First-principles data

- hexagonal intermetallic SrCdSn (P6$_3$mc): MACE-MPA-0 (machine-learned potential) lowest optical-branch frequency at the BZ center (negative for an imaginary mode) 70.74 cm^-1
- Mg2Pb3S3Se2 (R-3m), +2% biaxial strain in the (10-10) plane, other dimensions held: r²SCAN lowest optical-branch frequency at the BZ center (negative for an imaginary mode) 27.10 cm^-1
- orthorhombic ScGe$_2$ (scandium digermanide) (Cmcm), +3.6% [001] uniaxial strain, lateral dimensions fixed: GGA-PBEsol lowest optical-branch frequency at the BZ center (negative for an imaginary mode) 79.89 cm^-1
- tetragonal BaSr$_3$Ni$_4$Si$_4$ (barium strontium nickel silicide) (I4mm), biaxially strained by +0.75% in the (100) plane: GGA-PBEsol lowest optical-branch frequency at the BZ center (negative for an imaginary mode) 72.73 cm^-1
- monoclinic Ca$_6$Se$_3$O$_2$ (C2/m): r²SCAN lowest optical-branch frequency at the BZ center (negative for an imaginary mode) 69.91 cm^-1
- wurtzite cadmium sulphide: r²SCAN lowest optical-branch frequency at the BZ center (negative for an imaginary mode) 42.33 cm^-1
- orthorhombic Sc$_4$AsSe$_3$ (Cmmm): PET-OMat-S (machine-learned potential) lowest optical-branch frequency at the BZ center (negative for an imaginary mode) 73.74 cm^-1
- cubic intermetallic ZrAgZn$_2$ (Fm$\bar{3}$m): PBEsol+SOC lowest optical-branch frequency at the BZ center (negative for an imaginary mode) 128.2 cm^-1